{"formula": "tetragonal Ba₅Bi₂OS", "sg": "P4/mmm", "xc": "r²SCAN+rVV10 shifted to the HSE06 gap", "refractive index at long wavelengths": 2.79, "electronic permittivity": 7.80, "refractive index at 589 nm": 3.32, "birefringence at long wavelengths": 0.011, "birefringence at 589 nm": 0.328, "onset of direct absorption at 1 per μm [eV]": 1.06}
{"formula": "monoclinic LaMgCrSnO₆", "sg": "Pc", "xc": "r²SCAN+U shifted to the HSE06 gap", "refractive index at long wavelengths": 2.02, "electronic permittivity": 4.08, "refractive index at 589 nm": 2.06, "birefringence at long wavelengths": 0.018, "birefringence at 589 nm": 0.017, "Abbe number": 37}
{"formula": "C30H30Gd2N2O16", "sg": "P-1", "xc": "r²SCAN+rVV10 shifted to the HSE06 gap", "refractive index at long wavelengths": 1.72, "electronic permittivity": 2.95, "refractive index at 589 nm": 1.76, "birefringence at long wavelengths": 0.057, "birefringence at 589 nm": 0.064, "Abbe number": 25}
{"formula": "tetragonal Fr₂(HF₂)F₂", "sg": "P4/mmm", "xc": "r²SCAN shifted to the HSE06 gap", "refractive index at long wavelengths": 1.52, "electronic permittivity": 2.30, "refractive index at 589 nm": 1.53, "birefringence at long wavelengths": 0.173, "birefringence at 589 nm": 0.206, "Abbe number": 36}
{"formula": "cubic Fr₂TlAlCl₆", "sg": "Fm3̄m", "xc": "r²SCAN+rVV10 shifted to the HSE06 gap", "refractive index at long wavelengths": 1.81, "electronic permittivity": 3.28, "refractive index at 589 nm": 1.85, "Abbe number": 32, "onset of direct absorption at 1 per μm [eV]": 5.08, "theoretical onset above band gap [eV]": 0.46}
{"formula": "C14H10N4", "sg": "P-1", "xc": "r²SCAN+rVV10 shifted to the HSE06 gap", "refractive index at long wavelengths": 1.89, "electronic permittivity": 3.58, "refractive index at 589 nm": 1.97, "birefringence at long wavelengths": 0.579, "birefringence at 589 nm": 0.688, "Abbe number": 15}
{"formula": "orthorhombic Li₂Fe₂SiO₆", "sg": "C222", "xc": "r²SCAN+U shifted to the HSE06 gap", "refractive index at long wavelengths": 1.70, "electronic permittivity": 2.88, "refractive index at 589 nm": 1.74, "birefringence at long wavelengths": 0.031, "birefringence at 589 nm": 0.035, "Abbe number": 24}
{"formula": "tetragonal Ba₃GeS₅", "sg": "I4/mcm", "xc": "r²SCAN+rVV10 shifted to the HSE06 gap", "refractive index at long wavelengths": 2.25, "electronic permittivity": 5.06, "refractive index at 589 nm": 2.35, "birefringence at long wavelengths": 0.019, "birefringence at 589 nm": 0.022, "onset of direct absorption at 1 per μm [eV]": 3.41}
{"formula": "tetragonal CsPdPS₄", "sg": "I4/mcm", "xc": "r²SCAN+rVV10 shifted to the HSE06 gap", "refractive index at long wavelengths": 2.03, "electronic permittivity": 4.13, "refractive index at 589 nm": 2.13, "birefringence at long wavelengths": 0.397, "birefringence at 589 nm": 0.513, "Abbe number": 12}
{"formula": "AgNi2AsO6", "sg": "R3", "xc": "r²SCAN+U shifted to the HSE06 gap", "refractive index at long wavelengths": 3.45, "electronic permittivity": 11.9, "refractive index at 589 nm": 2.40, "birefringence at long wavelengths": 0.322, "birefringence at 589 nm": 0.454, "onset of direct absorption at 1 per μm [eV]": 1.23}
{"formula": "monoclinic La₅Rh₂O₁₂", "sg": "C2/m", "xc": "r²SCAN shifted to the HSE06 gap", "refractive index at long wavelengths": 2.76, "electronic permittivity": 7.63, "refractive index at 589 nm": 2.50, "birefringence at long wavelengths": 0.951, "birefringence at 589 nm": 1.157, "onset of direct absorption at 1 per μm [eV]": 0.73}
{"formula": "tetragonal Mg₃₀NiFeO₃₂", "sg": "P4/mmm", "xc": "r²SCAN+U shifted to the HSE06 gap", "refractive index at long wavelengths": 1.73, "electronic permittivity": 3.00, "refractive index at 589 nm": 1.75, "birefringence at long wavelengths": 0.013, "birefringence at 589 nm": 0.017, "Abbe number": 52}
{"formula": "triclinic C₁₈H₁₄BrN₃O₂", "sg": "P1̄", "xc": "r²SCAN+rVV10 shifted to the HSE06 gap", "refractive index at long wavelengths": 1.95, "electronic permittivity": 3.82, "refractive index at 589 nm": 2.24, "birefringence at long wavelengths": 0.579, "birefringence at 589 nm": 1.132, "onset of direct absorption at 1 per μm [eV]": 2.36}
{"formula": "AcMgReO6", "sg": "P312", "xc": "r²SCAN shifted to the HSE06 gap", "refractive index at long wavelengths": 2.17, "electronic permittivity": 4.73, "refractive index at 589 nm": 2.28, "birefringence at long wavelengths": 0.035, "birefringence at 589 nm": 0.046, "Abbe number": 14}
{"formula": "monoclinic K₂Tl₂PbCl₆", "sg": "C2/m", "xc": "r²SCAN+rVV10 shifted to the HSE06 gap", "refractive index at long wavelengths": 1.85, "electronic permittivity": 3.43, "refractive index at 589 nm": 1.91, "birefringence at long wavelengths": 0.038, "birefringence at 589 nm": 0.051, "Abbe number": 21}
{"formula": "Li2PbIrO6", "sg": "R3", "xc": "r²SCAN shifted to the HSE06 gap", "refractive index at long wavelengths": 3.05, "electronic permittivity": 9.29, "refractive index at 589 nm": 2.86, "birefringence at long wavelengths": 0.163, "birefringence at 589 nm": 0.769, "onset of direct absorption at 1 per μm [eV]": 1.39}